With r²SCAN, we obtain for Mg₂TiNbO₅N(112) surface [No. 1] a specific surface energy of 1.1 J m⁻².

With r²SCAN, we obtain for triiron aluminide(110) surface [No. 223] a specific surface energy of 2.2 J m⁻².

With r²SCAN, we obtain for Cr₅B₃(103) surface [No. 140] (non-spin-polarized) a specific surface energy of 3.8 J m⁻².

With r²SCAN, we obtain for Mo₃Fe₁₀Al₂₀Si₆(001) surface [No. 139] a specific surface energy of 1.7 J m⁻².

With r²SCAN, we obtain for a (001)-oriented surface of Mn₂O(PO₄) [No. 15] (alt. termination) (remark: may be polar) a specific surface energy of 1.8 J m⁻².

With r²SCAN, we obtain for FeB-type manganese monoboride(110) surface a specific surface energy of 2.8 J m⁻².

Calculations on Cs₂IF(001) surface [No. 129] with r²SCAN yield a specific surface energy of 0.1 J m⁻².

With GGA-PBEsol, we obtain for NbFe₂AlC₂(101̄0) surface [No. 194] (non-spin-polarized) a specific surface energy of 2.1 J m⁻².